- ordered Hg0.2Cd0.8Te (R3m): HSE06+D3 cell volume per atom 34 Å^3/atom